* monoclinic CoMo₂W₂ (Cm, monoclinic): DFT-HSE06 calculated bandgap energy 0.00 eV
* monoclinic Co₂Ge₃O₈ (C2/m, monoclinic): DFT-PBEsol calculated ε(lowest unoccupied) − ε(highest occupied) 0.166 eV
* monoclinic RuSeTe (P2₁/c, monoclinic), (100) facet, 12.3 Å film: DFT-PBEsol (remark: doubtful: this method may have relaxed the cell to another structure than the given one) surface energy σ 0.81 J m⁻²
* BeZnHg3Te5 (P1): DFT-r2SCAN hole conductivity effective mass (directional harmonic mean) 0.149 m_e, ΔE_mix vs. I4̄ BeZn₄Te₅ and I4̄ BeHg₄Te₅ 3.204 meV per atom
* Y3PtPd2In3 (P-62m), (10-10) surface, 13.1 Å film: DFT-HSE06 (remark: doubtful) electronic DOS in a window of about ±0.2 eV centered on the Fermi energy 0.531 states/eV per atom
* orthorhombic InMoO₄ (Cmmm, orthorhombic), (010) facet, 6.8 Å film: DFT-r2SCAN total magnetic moment per atom 0.17 μB/atom
* rhombohedral ordered In₀.₅Ga₁.₅NAs (R3m, rhombohedral): PET-MAD-S 1.6 (machine-learned potential) B0 87 GPa
* tetragonal Al₂Co (P4/mmm, tetragonal), neutral aluminum vacancy (V(Al)), 24-atom cell, Al-rich: BEEF-vdW defect formation energy 2.09 eV
* Mo4S5Se3 (P3m1), neutral Se-on-S antisite (site 1 of 5), 36-atom cell, from the pure elements: r²SCAN+D3(BJ) defect formation energy 0.43 eV
* Zr₄Mg₃, (101) surface slab, about 9 Å thick ({771} on the underlying cubic axes): DFT-PBEsol work function Φ 3.48 eV
* ZnCd5B2P2O14 (P1): DFT-r2SCAN D_calc 5.011 g/cc, mean NN distance 1.652 Å, cell parameter a 5.076 Å, b lattice parameter 8.409 Å, length of lattice vector c 8.584 Å, average distance between Zn and its 4 nearest neighbours 2.064 Å
* monoclinic Al₃Ga₃As₅Sb (Pm, monoclinic), neutral aluminum vacancy (V(Al)) (site 2 of 3), 24-atom cell, from the pure elements: DFT-PBEsol (remark: doubtful) defect formation energy 2.26 eV